First-principles data

[HSE06 on r2SCAN+rVV10 geometries] a vacancy of O at the 180° domain wall on (010) in polar orthorhombic (Pca21) HfO2, with the tetragonal pattern reversed and the polar layers in register, which is locally Pbca, charge +2, defect at (0.25, 0.25, 0.25) of the non-polar parent's cell, 4-fold O site, one defect per 53 Å² of wall (remark: not checked against measurements; uncorrected for its images' field, which can attract the wall): Eb to the domain wall (positive if attractive) = -0.002 eV, unsigned energy difference of the defect between the two domains = 0.001 eV
[PBEsol (partly with r2SCAN force constants) + T-matrix and Boltzmann transport] zinc-blende GeSi, Ta substitutional on Ge, modeled as ordered, net defect charge -1 e, 2S = 2, defects at 1 × 10²⁶ m⁻³, scattering by free carriers omitted (remark: the same calculation in r2SCAN missed its lab check on dopants that give free carriers; leaves out scattering by the defect's spin or reorientation; from a small supercell, whose images affect the defect strongly; the real, disordered material conducts heat much less well): mean phonon-defect scattering rate τ⁻¹ at 0.5 THz from the mass perturbation VM alone = 0.029 ns⁻¹, mean phonon-defect scattering rate τ⁻¹ at 1 THz from the mass perturbation VM alone = 0.63 ns⁻¹, mean phonon-defect scattering rate τ⁻¹ at 1.5 THz from the mass perturbation VM alone = 7.0 ns⁻¹, mean phonon-defect scattering rate τ⁻¹ at 2 THz from the mass perturbation VM alone = 110 ns⁻¹, mean phonon-defect scattering rate τ⁻¹ at 3 THz from the mass perturbation VM alone = 32 ns⁻¹, mean phonon-defect scattering rate τ⁻¹ at 4 THz from the mass perturbation VM alone = 31 ns⁻¹
[DD-r2SCAN] α-Al2O3 (space group R-3c), interstitial Ru, net spin 2 μB at charge 0 and 1 μB at charge -1 (remark: the spin is unsure; a lower electronic state was found; one charge is never the lowest (negative U); such values missed their lab check): energy released on relaxing charge state 0 from the equilibrium geometry of charge state -1 to its own = 2.64 eV
[LDA] Ca-doped wurtzite ZnO with Ca on 16.7% of cation sites, cell and ions relaxed to zero stress, one Zn40Ca8O48 SQS cell, single ferroelectric domain (remark: not checked against measurements): e33 = 1.59 C m⁻², e31 = -0.67 C m⁻², e15 = -0.47 C m⁻², substrate-clamped piezoelectric coefficient (e31,f) = -1.76 C m⁻²
[r2SCAN + Boltzmann transport with a constant mean free path] Lu6MoSb2 (space group P-62m), r2SCAN structure (remark: this method missed its lab check; without dispersion, so weakly bound layers or chains may lie too far apart; the bands' parts of the mean Hall coefficient nearly cancel, so unequal scattering could change even its sign; so anisotropic that a polycrystal's value can lie far from the mean): apparent charge-carrier density from the modulus of the mean Hall constant at 295 K = 0.220 ×10²² cm⁻³, μ_Hall/ℓ (T = 295 K, MFP ℓ in nm) = 2.68 cm2/V·s
[GGA-PBEsol] MgNi2Sn (space group #225) (remark: not checked against measurements): squared intraband plasma frequency in energy units, ħ²ω_p² = 42.1 eV²
[CCSD(T)//ωB97X-D3(BJ)] H atom elimination from HNO3 upon gas-phase electron capture to leave the NO3⁻ anion, parent molecule: nitric acid (remark: not checked against measurements): minimum energy thermochemically required for the reaction at 0 K = 0.41 eV
[r2SCAN+rVV10] bare Mo(110), MoO2Cl2 adsorbed on a full inhibitor layer of methanesulfonic acid (bound by MeSO3H → CH3SO3* + ½ H2; 5.9 per nm²), less one molecule per cell,, 1.54 nm² cell (remark: not checked against measurements; the reference layer relaxed to a lower form): adsorption energy for molecular (undissociated) adsorption, negative if favorable = -1.35 eV
[TASK] near-interface V_S, amorphous HfO2 on 1L MoS2, 1.5 Å into monolayer MoS2 from interface 2, site bonded to 3 Mo (remark: one site in one model; the same calculation in HSE06 missed its lab check): thermodynamic charge transition level ε(+1/0) relative to the valence band maximum of monolayer MoS2 = 0.19 eV
[r²SCAN] rock-salt lutetium monobismuthide (space group #225), r2SCAN-relaxed structure (remark: without dispersion, so weakly bound layers or chains may lie too far apart): vF (Fermi-surface average) = 7.27 ×10⁵ m/s
[RPBE//rev-vdW-DF2] surface dissociation step SiClI3* + * → SiClI2* + I* on Ni/Si-terminated NiSi(111) (remark: the saddle is mainly another motion than the bond's breaking): transition-state energy relative to the gas-phase reactant = 0.57 eV
[r2SCAN+rVV10] single Sb adatom on Si(111), with one CH3 on each top Si atom, unreacted adsorbed state (remark: this method missed its lab check): adatom adsorption energy vs. free atom, sign chosen so that positive means bound = 0.14 eV
[HSE06 on r2SCAN geometries] a-InGaZnO4 obtained at a quenching rate of 3 K ps⁻¹, O atom (bonded to 2 In and 2 Zn; 2.73 Å from the defect) at interstitial H (charge -1; as H on metal; nearest metals Zn at 1.6 Å, Zn at 1.8 Å, Ga at 3.0 Å, Zn at 3.4 Å and Zn at 3.4 Å) (remark: such values missed their lab check; a learned potential made the glass; usually not the lowest form at this charge; includes a lasting rearrangement of the glass): ¹⁷O NMR quadrupolar coupling parameter C_Q = 3.70 MHz
[PBE0-D3(BJ)//ωB97X-D3(BJ)] NCO⁻ + Ti(NCO)3 fragmentation channel in DEA to gaseous Ti(NCO)4 (remark: not checked against measurements): minimum energy thermochemically required for the reaction at 0 K = 0.70 eV
[r²SCAN] (110)-oriented θ-CuAl2 (Al-terminated)–N–θ-CuAl2 (Al2-terminated) sandwich with 8.2 interlayer atoms per nm², written bottom/top, parallel close-packed rows (remark: an idealized interface; a lower structure may exist): minimum N-Al internuclear distance = 1.84 Å, minimum N-Cu internuclear distance = 3.04 Å
[HSE] near-interface O vacancy in HfO2/SiO2/strained Si0.75Ge0.25(001) (in-plane lattice constant of Si), 0.3 Å into the Si0.75Ge0.25 from interface 1, the upper (001) face of Si0.75Ge0.25 against SiO2, total charge 0, reaction: Si-Si + H2O → Si-OH + H-Si (remark: one path at one site in one model; not checked against measurements): activation energy of the forward reaction = 3.30 eV, activation energy for the reverse reaction, Ea,r = 1.69 eV, reaction energy, ΔE = 1.61 eV